r2SCAN+U predicts that monoclinic V5F12 [P2, #3] has a total magnetic moment per atom of 0.4 μ_B/atom.

r2SCAN+rVV10 gives trigonal B5PSe2S2 [P3m1, #156] a total magnetic moment per atom of 0.0 μ_B/atom.

r2SCAN predicts that InAlAs2 [R3m] has a total magnetic moment per atom of 0.0 μ_B/atom.

r2SCAN predicts that triclinic OsSi4As4 [P1, #1] has a total magnetic moment per atom of 0.0 μ_B/atom.